First-principles data

zinc(II) selenide, ε_biax = -0.75% in the (001) plane | PBE | electron effective mass: 0.09 mₑ [observed: unstrained ZnSe (F-43m): electron mass 0.142 m_e (from low-temperature measurements)]
AlB2-type magnesium diboride | PBEsol | θD from elastic constants: 1058 K [observed: Debye temperature 1050 K (calorimetric, specific heat)]
Cd3SnS4 [P4/mmm] | PBEsol | ΔEf: -0.51 eV per atom
CsCl-type cobalt aluminide, +1.5% [110] uniaxial strain | SevenNet-l3i5 (machine-learned potential) | strain energy: 1.900 meV atom⁻¹ | uniaxial stress (tension positive): 3.488 GPa